First-principles data

Q: What does transition-state theory on rev-vdW-DF2//r2SCAN+rVV10 give for the reaction C2H3O2* + H2 → AcOH + H* at a full inhibitor layer of acetic acid (bound by AcOH → C2H3O2* + ½ H2; 7.2 per nm²) on clean Pt(111) surface (1.67 nm² cell, gas at 10 Pa) (remark: r2SCAN+rVV10 missed its lab check on layers' densities and losses; a bond of the adsorbed molecule is much longer than in the gas)?
A: The log10(net TOF / s⁻¹) at 150 °C, without competing reactions is 0.0, the log10(net TOF / s⁻¹) at 250 °C, without competing reactions is 0.6, the log10(net TOF / s⁻¹) at 350 °C, without competing reactions is 1.0 and the log10(net TOF / s⁻¹) at 450 °C, without competing reactions is 1.2.

Task: estimate the transition-state theory on HSE06-D3(BJ)//r2SCAN+rVV10 result for the reaction Hf(NEtMe)4 → HfC12H32N4(H)* (in which the surface's O-H bond parts, with what it took from the surface in brackets; Hf(NEtMe)4 = tetrakis(ethylmethylamido)hafnium) at a full inhibitor layer of bis(dimethylamino)dimethylsilane (bound by SiMe2(NMe2)2 + H* → SiC4H12N* + C2H7N; 1.7 per nm²) on amorphous HfO2 with 6.7 OH per nm² (1.19 nm² cell, gas at 10 Pa) (remark: not checked against measurements; a product has no bond to the surface, and might desorb; one patch of a glass that a learned potential made; the product can fall back, so it assumes a further step that takes 1 s; with estimated vibrations).
Answer: log10(net TOF / s⁻¹) at 150 °C, without competing reactions -10.9, log10(net TOF / s⁻¹) at 250 °C, without competing reactions -12.3 and log10(net TOF / s⁻¹) at 350 °C, without competing reactions -13.3

Task: estimate the transition-state theory on r2SCAN+rVV10 result for the reaction [C4H9S]* + MoO2(acac)2 → acac* + [C4H9S]MoO2(acac) (MoO2(acac)2 = bis(acetylacetonato)dioxomolybdenum) at a full inhibitor layer of butanethiol (bound by BuSH → C4H9S* + ½ H2; 6.1 per nm²), less one molecule per cell, on clean W(110) surface (1.48 nm² cell, gas at 10 Pa) (remark: not checked against measurements; from a constrained structure, not a true saddle; its electronic state is in doubt; the final products' energy is unknown; the reference layer relaxed to a lower form; with estimated vibrations).
Answer: log10(net TOF / s⁻¹) at 150 °C, without competing reactions -33.5, log10(net TOF / s⁻¹) at 250 °C, without competing reactions -28.3 and log10(net TOF / s⁻¹) at 350 °C, without competing reactions -24.7

Task: estimate the transition-state theory on ωB97M-V//r2SCAN+rVV10 result for the reaction O-H* + RuCpEt(CO)2 → O-RuEt(CO)2* + CpH (RuCpEt(CO)2 = dicarbonyl(cyclopentadienyl)(ethyl)ruthenium) at a full inhibitor layer of acetic acid (bound by AcOH + OH* → C2H3O2* + H2O; 3.4 per nm²) on amorphous SiO2 surface with an OH density of 4.1 nm⁻² (1.45 nm² cell, gas at 10 Pa) (remark: not checked against measurements; one patch of a glass that a learned potential made; the slab has a lower form; with estimated vibrations).
Answer: log10(net TOF / s⁻¹) at 150 °C, without competing reactions -24.3, log10(net TOF / s⁻¹) at 250 °C, without competing reactions -20.0 and log10(net TOF / s⁻¹) at 350 °C, without competing reactions -17.1

Q: What does transition-state theory on rev-vdW-DF2//r2SCAN+rVV10 give for the reaction HfCl4 → HfCl4* (between the inhibitors) at a full inhibitor layer of (dimethylamino)dimethyl(octyl)silane (bound by SiMe2(nOct)(NMe2) → SiC12H28N* + ½ H2; 1.9 per nm²), less one molecule per cell, on clean Ru(0001) surface (1.57 nm² cell, gas at 10 Pa) (remark: not checked against measurements; from a constrained structure, not a true saddle; the inhibitors move aside, over an unknown barrier; the reference layer relaxed to a lower form; the top may be a constrained point on the way into the layer; with estimated vibrations)?
A: The log10(net TOF / s⁻¹) at 150 °C, without competing reactions is 4.1, the log10(net TOF / s⁻¹) at 250 °C, without competing reactions is 4.0 and the log10(net TOF / s⁻¹) at 350 °C, without competing reactions is 3.7.

Task: estimate the transition-state theory on rev-vdW-DF2//r2SCAN+rVV10 result for the reaction [C6H4N3]* + Mo(CO)6 → [C6H4N3]Mo(CO)5* + CO at a full inhibitor layer of benzotriazole (bound by benzotriazole → C6H4N3* + ½ H2; 5.0 per nm²), less one molecule per cell, on TiN(100) (clean surface) (1.78 nm² cell, gas at 10 Pa) (remark: not checked against measurements; from a constrained structure, not a true saddle; the final products' energy is unknown; with estimated vibrations).
Answer: log10(net TOF / s⁻¹) at 150 °C, without competing reactions -53.2, log10(net TOF / s⁻¹) at 250 °C, without competing reactions -43.4 and log10(net TOF / s⁻¹) at 350 °C, without competing reactions -36.7

Task: estimate the transition-state theory on rev-vdW-DF2//r2SCAN+rVV10 result for the reaction [C4H9S]* + Hf(NMe2)4 → NMe2* + [C4H9S]Hf(NMe2)3 (Hf(NMe2)4 = tetrakis(dimethylamido)hafnium) at a full inhibitor layer of butanethiol (bound by BuSH → C4H9S* + ½ H2; 5.9 per nm²), less one molecule per cell, on clean Cu(100) surface (1.01 nm² cell, gas at 10 Pa) (remark: not checked against measurements; a surface atom is drawn up, over an unknown barrier; an inhibitor lifts off the surface, over an unknown barrier; from a constrained structure, not a true saddle; the final products' energy is unknown; the reference layer relaxed to a lower form; with estimated vibrations).
Answer: log10(net TOF / s⁻¹) at 150 °C, without competing reactions -32.1, log10(net TOF / s⁻¹) at 250 °C, without competing reactions -27.0 and log10(net TOF / s⁻¹) at 350 °C, without competing reactions -23.5

Q: What does transition-state theory on optB88-vdW//r2SCAN+rVV10 give for the reaction C4H7O* → C3H7* + CO* at a full inhibitor layer of butanoic acid (bound by nPrCOOH → C4H7O* + O* + ½ H2; 3.9 per nm²) on clean Mo(110) surface (1.54 nm² cell) (remark: r2SCAN+rVV10 missed its lab check on layers' densities and losses; faster ways of decomposing weren't searched; the product can fall back, so it assumes a further step that takes 1 s; the products may lie far above their lowest places; with estimated vibrations)?
A: The log10(net TOF / s⁻¹) at 150 °C, without competing reactions is -15.2, the log10(net TOF / s⁻¹) at 250 °C, without competing reactions is -12.4, the log10(net TOF / s⁻¹) at 350 °C, without competing reactions is -10.4 and the log10(net TOF / s⁻¹) at 450 °C, without competing reactions is -9.0.